Computed values

With HISS, we obtain for hydrogen interstitial (H_i) in amorphous In-Nb oxide with In:Nb = 5:1 (site mean) (remark: a learned potential made the glass; not checked against measurements; some of its traps are shallow in r2SCAN, and may ionise in a larger cell) an energy change from the hydride to a hydroxyl with two neighboring trapped electrons at charge -1 of -0.52 eV.